{"compound": "ordered Ga2.5Al0.5NAs2", "space_group": "Cm", "system": "Te_As defect (site 4 of 4), substituted fraction x = 1/12", "method": "DFT (PBEsol)", "remark": "doubtful: it relaxed to a cell whose proportions differ from the given one's by over 8%", "DOS near E_F (about ±0.4 eV) [states/eV per atom]": 0.114}
{"compound": "Hf3NbC4", "space_group": "Cmmm", "system": "neutral C interstitial, 32-atom cell", "method": "DFT (r2SCAN)", "DOS near E_F (about ±0.4 eV) [states/eV per atom]": 0.214}
{"compound": "ordered In2SSe0.5Te1.5", "space_group": "Imm2", "method": "DFT (PBEsol)", "DOS near E_F (about ±0.4 eV) [states/eV per atom]": 0.395}
{"compound": "4H(b)-tantalum diselenide", "system": "Ga_Ta defect (site 2 of 2), substituted fraction x = 1/12", "method": "rVV10", "DOS near E_F (about ±0.4 eV) [states/eV per atom]": 0.565}
{"compound": "Sr2HfPt4Ge3", "space_group": "C222", "method": "DFT (r2SCAN)", "DOS near E_F (about ±0.4 eV) [states/eV per atom]": 0.547}
{"compound": "SrInB2O6", "space_group": "R-3", "system": "Ge substituting for B, 1 in 8", "method": "hybrid DFT (HSE06)", "DOS near E_F (about ±0.4 eV) [states/eV per atom]": 0.308}
{"compound": "TiCu3Zn4", "space_group": "P4/mmm", "method": "hybrid DFT (HSE06)", "DOS near E_F (about ±0.4 eV) [states/eV per atom]": 0.393}
{"compound": "xifengite (Fe5Si3)", "system": "Mo_Si defect, substituted fraction x = 1/12", "method": "r2SCAN+rVV10", "remark": "doubtful", "DOS near E_F (about ±0.4 eV) [states/eV per atom]": 0.669, "spin polarization ratio near the Fermi energy [%]": -48.94, "net spin magnetization integrated over the cell [Bohr magnetons]": 35.8, "max. atomic spin moment m_s [Bohr magnetons]": 2.417}
{"compound": "LaAuSi", "space_group": "P6_3/mmc", "system": "Cu_Au defect, 12.5% Cu substitution", "method": "HSE12s+SOC", "DOS near E_F (about ±0.4 eV) [states/eV per atom]": 0.431}
{"compound": "Ti5Sn3", "space_group": "P6_3/mcm", "system": "Hf_Ti defect (15-fold site), substituted fraction x = 1/20", "method": "DFT (PBEsol)", "DOS near E_F (about ±0.4 eV) [states/eV per atom]": 0.905}
{"compound": "Sc3As2Te", "space_group": "P6_3/mmc", "system": "P_Te defect, substituted fraction x = 1/8", "method": "N12", "DOS near E_F (about ±0.4 eV) [states/eV per atom]": 0.301}
{"compound": "SrCu3Si2", "space_group": "P6_3/mmc", "system": "Ge_Si defect, substituted fraction x = 1/12", "method": "WC", "DOS near E_F (about ±0.4 eV) [states/eV per atom]": 0.371}